First-principles data

formula & symmetry & case & method & result & experiment \\
\hline
magnesium lead iodide MgPb₂I₆ & C2/m & -3% [010] uniaxial strain & PET-MAD-S 1.6+D3(BJ) (machine-learned potential) & lowest zone-center optical phonon frequency (negative if imaginary) 17.50 1/cm & - \\
Bf-titanium monoboride & - & - & r²SCAN-L & ΔHf -0.84 eV/atom & TiB (Pnma): formation enthalpy = -0.83 eV/atom (298 K, high-temperature equilibrium) \\
TbY₂AuZn₂ intermetallic & P-3m1 & - & r²SCAN & net magnetic moment μ 1.05 Bohr magnetons per atom & - \\
ordered GaP₀.₈Sb₀.₂ & I-4m2 & - & HSE & calculated band-gap energy 1.44 eV & - \\
calcite-type magnesium carbonate & - & at a pressure of 15 GPa & r²SCAN & ΔV/V0 -9.657 % & - \\
indium aluminum gallium antimonide In₃Al₂GaSb₆ & P31m & ε_biax = +1.5% in the (0001) plane, all other strains zero & r²SCAN & ⟨dNN⟩ 2.734 Å; shortest Al–X distance (X in the first shell) 2.691 Å; d_max from Al to its first coordination shell 2.756 Å & - \\
FeZn intermetallic & Pm-3m & - & r²SCAN & calculated band-gap energy 0.00 eV & - \\
calcium palladium phosphide CaPdP & P6₃/mmc & - & HSE & calculated band-gap energy 0.00 eV & - \\